Q: What does DFT (r2SCAN) give for a P dopant on an As site (P<sub>As</sub>) (next to 6 Ti) in TiNbCAs (P-6m2) (1 in 8)?
A: The density of states within about 0.4 eV of the Fermi level is 0.298 states/eV per atom.

Task: estimate the HSE12s result for the (001) surface of thallium triiodide (TlI<sub>3</sub>) (Pnma) (9.6 Å film).
Answer: ionization potential 6.9 eV

Q: What does DFT-PBEsol give for Mg2CdZnO4 (Cm)?
A: The calculated smallest direct gap is 1.131 eV.

Task: estimate the HISS result for the (001) IrCo surface (Pnma) (10.3 Å film) (remark: doubtful: it includes the strain energy of another functional's geometry).
Answer: surface energy 1.3 J/m2

Task: estimate the DFT (r2SCAN) result for the (11-20) BaCeN<sub>2</sub> surface (P6<sub>3</sub>/mmc) (7.3 Å film).
Answer: ionization potential 1.9 eV

Task: estimate the DFT (r2SCAN) result for Pt<sub>5</sub>NiGeSi<sub>2</sub> (I-4m2).
Answer: volume 15 Å³/atom

Q: What does DFT-PBEsol give for the (010) Au<sub>3</sub>Ge<sub>2</sub> surface (P-1) (10.5 Å film)?
A: The work function is 4.6 eV.

Task: estimate the DFT-PBEsol result for Al substituting for Si (site 1 of 6) in SnSi6C4Ge3 (P1) (1 in 18).
Answer: substitution energy -1.6 eV